Simulation summary

| Compound | System | Theory | Remark | Result |
|---|---|---|---|---|
| the reaction Ru(EtCp)2* → Ru(EtCp)* + (EtCp)* on Ru(0001) precovered with 3.8 NH per nm² | 1.59 nm² cell | RPBE//rev-vdW-DF2 | a lower path, on which other bonds change too, may exist; the path may rise further; only an estimate, as no saddle converged; the reactant is unbound in this method, so this means little | activation barrier relative to the adsorbed reactant 2.15 eV |
| dissociation of adsorbed MoI into adsorbed Mo and I on Mo(110) with 8.0 preadsorbed O atoms per nm² | 1.12 nm² cell | RPBE//rev-vdW-DF2 | the layer rearranges into a higher form than its reference, and a lower one may exist; the barrier may be too high, as the path starts above the reactants' lowest state | activation barrier relative to the adsorbed reactant 1.02 eV; reverse barrier referenced to the products adsorbed separately 0.48 eV |